Computed values

At the PBEsol ΔSCF on r2SCAN geometries level, the complex formed by Mg at the Si position and interstitial K in alpha-quartz silica (charge -1, atom: K with 9 O at 2.40 to 3.01 Å, 1 Mg at 2.80 Å and 2 Si at 3.04 to 3.08 Å, part of the defect) (remark: such values missed their lab check, which had only other elements) shows a core-level K 2p binding-energy shift (relative to interstitial K at charge +1) of -2.27 eV.